DFT results

## T′-lanthanum cuprate (space group I4/mmm, No. 139), -2% biaxial strain in the (001) plane
PET-OMAD-S (machine-learned potential) results
energy relative to the unstrained cell: 5.166 meV/atom
mean in-plane stress, positive in tension: -2.523 GPa

## CuSc2AsS2 (space group I-4m2, No. 119)
HSE06 hybrid DFT results
computed smallest direct gap: 2.232 eV

## Cd2Si (space group Fm-3m, No. 225)
vdW-DF2 results
lowest optical phonon at the zone centre (negative if imaginary): 81.04 cm⁻¹

## LaHf2Al4 (space group I4/mmm, No. 139)
r2SCAN meta-GGA results
formation energy: -0.39 eV/atom

## Y2IrNiB2N2 (space group P-4m2)
r2SCAN meta-GGA results
volume: 12.0 Å³/atom

## Al6P2As3Sb (space group Pmm2)
PET-OMAD-S+D3(BJ) (machine-learned potential) results
formation energy: -0.34 eV/atom

## TiV5C3 (space group R3)
HSE06 hybrid DFT results
volume: 10.8 Å³/atom

## CdS (space group R3m)
optB88-vdW results
computed band gap: 0.99 eV
measured: CdS (wurtzite, zincblende): band gap = 2.42 eV (300 K, direct)

## TiPtS2Se2 (space group P3m1, No. 156), -2% uniaxial strain along [1-100]
TM results
density of states within about 0.2 eV of the Fermi level: 0.138 states/eV per atom

## Ti2SSeTe2 (space group R3m, No. 160)
HSE06 hybrid DFT results
electron effective mass: 0.84 m_e

## Y2Zn2AsSbO2 (space group P4mm, No. 99)
PET-MAD-S 1.6 (machine-learned potential) results
shear modulus (Hill average): 29.25 GPa
Young's modulus (Hill average): 77.54 GPa
elastic constant C11: 154.7 GPa
elastic constant C12: 45.52 GPa
elastic constant C13: 43.43 GPa
elastic constant C33: 104.3 GPa

## ZnHgSnGeP4 (space group I-4, No. 82)
r2SCAN meta-GGA results
formation energy: -0.14 eV/atom

## Mg3SSe2 (space group Immm, No. 71)
DFT (PBEsol) results
lowest optical phonon at the zone centre (negative if imaginary): 106.9 cm⁻¹
mean lattice thermal conductivity at 300 K: 6.563 W/(m K)
mean lattice thermal conductivity at 300 K with a single isotope of each element: 6.687 W/(m K)

## Ta2Nb4C3N3 (space group P3m1, No. 156)
vdW-DF-cx results
computed band gap: 0.00 eV

## ThCdNAs (space group R-3m, No. 166), +1.5% uniaxial strain along [11-20]
revPBE0+SOC results
computed band gap: 1.62 eV

## Ta6C3N (space group R3, No. 146)
DFT-LDA results
density of states within about 0.2 eV of the Fermi level: 0.473 states/eV per atom